First-principles data

r2SCAN, of the electrons alone predicts that Hg(SCN)2 [C2/m] has a linear birefringence of 0.647 and a refraction index of 1.969.